crystal	space group	system	method	remark	DOS within ~0.4 eV of E_F [states/eV per atom]
Pt5S2Se8	P-3m1	neutral Pt interstitial, 45-atom cell	PBE+D3(BJ)	-	0.303
LaSbTe	P4/nmm	neutral Sb antisite on the Te site (SbTe), supercell size: 24 atoms	AM05	doubtful	0.306
Mo3SnTe8	Pm	-	PBE+D3(BJ)	-	0.493
Al13Os4	P-1	neutral Al vacancy (site 2 of 7), 34-atom cell	r2SCAN	-	0.259
NiAl7	P-1	neutral missing Ni atom (VNi), supercell size: 32 atoms	PBE	-	0.400
Si4Ge3C	P-43m	B substituting for Si, 1 in 16	PBE	doubtful	0.169
CoNi3Si8	Pm-3m	neutral Si antisite on the Ni site (SiNi), supercell size: 24 atoms	LDA	-	0.266
bcc W	-	-	r2SCAN	-	0.427